Computed values

tetragonal As4 Cd2 Ge1 Si1 (#82), Al-on-Ge substitution (AlGe)
functional: r2SCAN+rVV10 with HSE06 band edges
transition level above valence band (0/-1): 0.02 eV
transition level below conduction band (0/-1): 0.99 eV

In0.369Al0.631P (F-43m), random alloy
functional: DFT-HSE06
calculated band gap with spin-orbit coupling: 2.28 eV
least direct gap at the points calculated: 2.98 eV
calculated gap bowing: 0.09 eV

hexagonal lanthanum indate (#194), (10-11) facet, top layer half a layer of La, then 2 O, from the bulk band edges
functional: DFT-HSE06
ionization potential: 5.52 eV

Ba2MnO3 (C2/c)
functional: r2SCAN+U
nearest neighbours (Mn–O): 2.02 Å
nearest neighbours (Ba–O): 2.67 Å

4H-silicon carbide, Al–Si defect pair (AlSi–SiC)
functional: DFT-HSE06
transition level above valence band (+1/0): 0.72 eV
transition level below conduction band (+1/0): 2.42 eV
transition level above valence band (0/-1): 1.45 eV
transition level below conduction band (0/-1): 1.69 eV

AlN (F-43m), Mg on Al's site
functional: r2SCAN with HSE06 band edges
remark: further charges may be stable
transition level above valence band (0/-1): 1.30 eV
transition level below conduction band (0/-1): 3.25 eV
measured: AlN (wurtzite, P63mc): defect level above the valence band 0.51 eV (for Mg, acceptor)

orthorhombic Ba2 Bi2 O7 (#74)
functional: DFT-r2SCAN
energy above hull: 0.0 meV/atom
cohesive energy: 4.42 eV/atom
density: 7.39 g/cm³
formation energy with spin-orbit coupling: -1.745 eV/atom

rhombohedral Cl3 H6 O6 Rb3 Te1 (#167), (02-21) facet, top layer Rb (out of RbHO2), then H, O, HCl, RbCl, Cl (out of HCl) and RbHO2, from the bulk band edges
functional: DFT-HSE06
electron affinity: 2.31 eV